Ti3NbGa (space group P21/m, #11) by DFT (r2SCAN) -> N(E_F) 0.89 per eV per atom
Pd5Cd (space group Cmmm, #65) by DFT (r2SCAN) -> N(E_F) 1.04 per eV per atom
La2Rh4GaGe3 (space group P-4m2, #115) by DFT (r2SCAN) -> N(E_F) 0.67 per eV per atom
Sr2Cu2Al (space group C2/c, #15) by DFT (r2SCAN) -> N(E_F) 0.59 per eV per atom
SrIr3Ga4 (space group P4/mmm, #123) by DFT (r2SCAN) -> N(E_F) 0.45 per eV per atom
Ca2Mg3Zn (space group R-3m, #166) by DFT (r2SCAN) -> N(E_F) 0.62 per eV per atom
Hf2Zr3Rh3 (space group Immm, #71) by DFT (r2SCAN) -> N(E_F) 0.90 per eV per atom
PrRh4B4 (space group P42/nmc, #137) by DFT (r2SCAN) -> N(E_F) 0.52 per eV per atom
CoNi7Si8 (space group P-1, #2) by DFT (r2SCAN) -> N(E_F) 0.24 per eV per atom
MgPdSn3 (space group C2/m) by DFT (r2SCAN) -> N(E_F) 0.32 per eV per atom
Ti3NbGa2 (space group P-3m1, #164) by DFT (r2SCAN) -> N(E_F) 0.68 per eV per atom
Sc2Pd9Au (space group P4/mmm) by DFT (r2SCAN) -> N(E_F) 0.87 per eV per atom
Y5Sc3Se8 (space group R-3m, #166) by DFT (r2SCAN) -> N(E_F) 0.53 per eV per atom
YMgPt4Si2 (space group Amm2) by DFT (r2SCAN) -> N(E_F) 0.30 per eV per atom
Ag2BiGeSe4 (space group Pmn21) by r²SCAN+rVV10 -> N(E_F) 0.23 per eV per atom
La4SiAsTe2 (space group P2/m, #10) by r²SCAN+rVV10 -> N(E_F) 0.31 per eV per atom
La2Pd6AlB (space group R-3m, #166) by DFT (r2SCAN) -> N(E_F) 0.35 per eV per atom
BaRhSi3 (space group I4mm, #107) by DFT (r2SCAN) -> N(E_F) 0.35 per eV per atom
Mg17AgZn11 (space group Cm) by DFT (r2SCAN) -> N(E_F) 0.31 per eV per atom
MgPd15Sb4 (space group P4/mmm, #123) by DFT (r2SCAN) -> N(E_F) 0.41 per eV per atom
MnAu4Zn7 (space group P-1, #2) by DFT (r2SCAN) -> N(E_F) 0.27 per eV per atom
Ni2CuB2 (space group P4/mbm, #127) by DFT (r2SCAN) -> N(E_F) 0.31 per eV per atom
Y4ZnSe3 (space group Pm-3m, #221) by DFT (r2SCAN) -> N(E_F) 0.44 per eV per atom
Cs2Tl3Bi (space group C2/c, #15) by DFT (r2SCAN) -> N(E_F) 0.38 per eV per atom
Sc2Ir4AlSi3 (space group P-4m2, #115) by DFT (r2SCAN) -> N(E_F) 0.64 per eV per atom
ScRu3B4 (space group Cmcm) by DFT (r2SCAN) -> N(E_F) 0.31 per eV per atom
Y4Rh9Ge5 (space group R-3m, #166) by DFT (r2SCAN) -> N(E_F) 0.47 per eV per atom
HfPdAs2 (space group P4/nmm, #129) by DFT (r2SCAN) -> N(E_F) 0.60 per eV per atom
Y3CoIn (space group P-1) by DFT (r2SCAN) -> N(E_F) 0.61 per eV per atom
La2Ni3Sb4 (space group P-4m2, #115) by DFT (r2SCAN) -> N(E_F) 0.44 per eV per atom
YMg9Cu2 (space group I41/amd, #141) by DFT (r2SCAN) -> N(E_F) 0.36 per eV per atom
Sr2Au3ZnAl4 (space group P-4m2, #115) by DFT (r2SCAN) -> N(E_F) 0.41 per eV per atom